Formula  Symmetry  System  Theory  Remark  Phonon frequency (below which 50% of the heat is carried) [THz]  Phonon mean free path (below which 50% of the heat is carried) [nm]
3C-SiC  F-43m  Pb on C's site, charge +3, 3 unpaired electrons, no free-carrier scattering, 1e20 defects/cm³, 300 K, relaxation-time approximation  r2SCAN + T-matrix and Boltzmann transport  this method missed its lab check on dopants that give free carriers; the defect's scattering is probably a little low; leaves out scattering by the defect's spin or reorientation  5.4  160